Computed values

| Crystal | Symmetry | Case | Theory | Remark | Result |
|---|---|---|---|---|---|
| In2O3 (indium oxide) | Ia-3 | bixbyite-type, (011)[11-1] shear, remaining stresses relaxed | DFT-PBEsol | - | true shear stress at a shear strain of 21% 11.1 GPa; true shear stress at a shear strain of 24.5% 11.9 GPa; true shear stress at a shear strain of 26.2% 11.9 GPa; true shear stress at a shear strain of 26.7% 11.8 GPa; true shear stress at a shear strain of 27.1% 11.5 GPa; true shear stress at a shear strain of 28% 11.4 GPa |
| InP (indium phosphide) | F-43m | periodically ordered alloy containing 1 As_P per 8 P lattice sites, cell formula In8P7As, SG F-43m, charge 0, shear plane (111), shear direction [11-2], other σ_ij = 0 | DFT-PBEsol | - | true shear stress at a shear strain of 1.4% 0.34 GPa; true shear stress at a shear strain of 3.5% 0.81 GPa; true shear stress at a shear strain of 7% 1.52 GPa; true shear stress at a shear strain of 10.5% 2.13 GPa; true shear stress at a shear strain of 14% 2.64 GPa; true shear stress at a shear strain of 17.5% 3.05 GPa |
| GaP (gallium phosphide) | F-43m | (111)[11-2] shear loading, all other σ_ij = 0 | DFT-r2SCAN | - | true shear stress at a shear strain of 1.4% 0.66 GPa; true shear stress at a shear strain of 3.5% 1.59 GPa; true shear stress at a shear strain of 7% 3.01 GPa; true shear stress at a shear strain of 10.5% 4.24 GPa; true shear stress at a shear strain of 14% 5.30 GPa; true shear stress at a shear strain of 17.5% 6.18 GPa |
| Ru (ruthenium) | Fm-3m | (001)[100] shear loading, all other σ_ij = 0 | RPBE | past the first instability in r2SCAN | true shear stress at a shear strain of 7% 15.8 GPa; true shear stress at a shear strain of 10.5% 22.6 GPa; true shear stress at a shear strain of 14% 27.9 GPa; true shear stress at a shear strain of 17.5% 31.9 GPa; true shear stress at a shear strain of 21% 33.8 GPa; true shear stress at a shear strain of 22.8% 33.6 GPa |
| Ni2Si (dinickel silicide) | Pnma | Co2Si prototype, b < a < c setting, pure shear stress on (010) along [100], other strains free to relax | DFT-r2SCAN | - | true shear stress at a shear strain of 1.4% 1.16 GPa; true shear stress at a shear strain of 3.5% 2.91 GPa; true shear stress at a shear strain of 7% 5.18 GPa; true shear stress at a shear strain of 10.5% 6.66 GPa; true shear stress at a shear strain of 11.4% 6.59 GPa; true shear stress at a shear strain of 12.2% 6.80 GPa |
| TaAl3 (tantalum trialuminide) | I4/mmm | D0₂₂-type, [1-10] shear on (110), only the resolved shear stress nonzero | RPBE | past the first instability in r2SCAN | true shear stress at a shear strain of 17.5% 9.62 GPa; true shear stress at a shear strain of 19.2% 9.56 GPa; true shear stress at a shear strain of 21% 9.09 GPa |
| BAs (boron arsenide) | F-43m | (110)[1-10] shear loading, all other σ_ij = 0 | DFT-PBEsol | - | true shear stress at a shear strain of 42% 21.9 GPa; true shear stress at a shear strain of 45.5% 21.4 GPa |
| HfN | Fm-3m | in shear on (111) along [11-2], other stresses relaxed | RPBE | past the first instability in r2SCAN | true shear stress at a shear strain of 28% 34.0 GPa; true shear stress at a shear strain of 31.5% 35.0 GPa; true shear stress at a shear strain of 35% 36.0 GPa; true shear stress at a shear strain of 38.5% 36.3 GPa; true shear stress at a shear strain of 42% 36.3 GPa; true shear stress at a shear strain of 45.5% 35.6 GPa |
| RuSi (ruthenium monosilicide) | Pm-3m | (110)[001] shear superimposed on a constant hydrostatic tensile stress of 2 GPa, other stress components relaxed, stress and strain relative to the hydrostatic state | DFT-r2SCAN | past the first instability in r2SCAN | true shear stress at a shear strain of 14% 12.3 GPa; true shear stress at a shear strain of 17.5% 14.5 GPa; true shear stress at a shear strain of 21% 15.7 GPa; true shear stress at a shear strain of 24.5% 16.2 GPa; true shear stress at a shear strain of 28% 16.3 GPa; true shear stress at a shear strain of 31.5% 16.2 GPa |
| Al3Pd2 | P-3m1 | D5₁₃ lattice, sheared in [-12-10] on (10-11) with the cell free to relax all other stresses | RPBE | the indices depend on the axes' setting, which may be turned 180° about c from the usual one | true shear stress at a shear strain of 1.4% 0.93 GPa; true shear stress at a shear strain of 3.5% 2.29 GPa; true shear stress at a shear strain of 7% 4.38 GPa; true shear stress at a shear strain of 10.5% 6.35 GPa; true shear stress at a shear strain of 14% 8.09 GPa; true shear stress at a shear strain of 17.5% 9.54 GPa |